DFT results

Task: estimate the r²SCAN result for an O vacancy with added S near the interface of HfO2/SiO2 on Si0.75Ge0.25(001) strained to Si (0.1 Å inside the amorphous SiO₂ layer, measured from interface 1 with the upper (001) face of Si₀.₇₅Ge₀.₂₅) (remark: one site in one model; one charge is only metastable; the defect moves or rebonds away from this site; includes a wider rearrangement of the stack; the same calculation in HSE06 missed its lab check).
Answer: trap energy ET − EV for the +2/0 transition, with respect to the Si₀.₇₅Ge₀.₂₅ valence band -1.86 eV

Task: estimate the r2SCAN+rVV10//rev-vdW-DF2 result for the reaction Ni(CH2CHCH2)(Cp)* → Ni(CH2CHCH)(Cp)* + H* on Ni-terminated δ-Ni2Si(100) (axes b < a < c) precovered with 7.6 H per nm² (lateral cell area: 1.05 nm²) (remark: the same calculation in rev-vdW-DF2 missed its lab check on clean surfaces' barriers; the layer rearranges into a higher form than its reference, and a lower one may exist; an adsorbate's ring lies on the surface, and has nearly left its metal; the barrier may be too high, as the path starts above the reactants' lowest state).
Answer: transition-state energy relative to the adsorbed reactant 1.02 eV

Q: What does r²SCAN give for an O atom (bonded to 2 In and 1 Zn; to 2 In and 2 Zn without the defect; 3.99 Å from the defect) at an O vacancy holding one H (charge -1; as H on metal; the missing O was bonded to 1 In, 1 Ga and 2 Zn; nearest metals Zn at 1.9 Å, Zn at 2.0 Å, Ga at 2.0 Å, In at 2.2 Å and Zn at 2.8 Å) in amorphous phase of In-Ga-Zn-O with 1:3:6 cation stoichiometry (remark: such values missed their lab check; a learned potential made the glass; it may ionize in a larger cell; metals trap two of the electrons, and in HSE06 such forms are almost never as stable as charge +1; the sign means little, as η is near 1)?
A: The electric quadrupole coupling constant C_Q of the O-17 nucleus is 5.15 MHz and the η (EFG) is 0.94.

Task: estimate the PBEsol ΔSCF on r2SCAN+rVV10 geometries result for a Cl atom (in Cl3Hf; bonded to Hf; Cl-Hf 2.30 Å; one of 2 alike) of the adsorbed product of the step HfCl4 → HfCl3* + Cl* on siloxane-terminated α-quartz SiO₂(0001) surface (0.70 nm⁻² coverage) (remark: not checked against measurements; the product may have lower forms).
Answer: Cl 2p3/2 BE shift (reference: Cl attached to Hf in HfCl₄ vapor) -1.55 eV

Q: What does rev-vdW-DF2 give for the band of the rock of CH3 bonded to N (mixed with the rock of CH3 bonded to C; N-C stretch of CH2 bonded to C and N; the higher in wavenumber of 2 such; 6 modes per cell) at the reacting site after the step Hf(NEtMe)4 → Hf(NEtMe)3* + NEtMe* on unpassivated Ge(100) reconstructed into asymmetric dimers with p(2×2) periodicity (A_cell = 1.3 nm²) (remark: not checked against measurements; the product may have lower forms)?
A: The infrared band strength per cell for out-of-plane polarisation is 34 km/mol.

Task: estimate the rev-vdW-DF2 result for H₂(ads) → 2 H(ads) on Al/Ni-terminated NiAl(110), I precoverage 7.5 nm⁻² (lateral cell area: 0.94 nm²) (remark: not checked against measurements).
Answer: reaction energy E_rxn, non-interacting separate adsorbates 0.05 eV

Q: What does r2SCAN with HSE06 band edges give for interstitial Cl in luzonite Ga3AlAs4 (P-43m) (an ordered alloy, with the pure elements as reservoirs) (remark: a lower state may be missing; not checked against measurements)?
A: The formation energy with the Fermi level at midgap is 1.75 eV and the thermodynamically stable charge state at EF = E_VBM + Eg/2 is 1 e.

Q: What does r2SCAN+rVV10 give for the reaction C3H8(g) → CH(CH3)2* + H* (dissociative adsorption; CH(CH3)2 goes to the In atom and H to the N atom) at two top atoms that face each other across a trough (bare In and bare N) on InN(10-10) clean surface (lateral cell area of 1.61 nm²)?
A: The C-In bond length of the newly formed bond in the product is 2.21 angstrom and the H-N bond length of the newly formed bond in the product is 1.02 angstrom.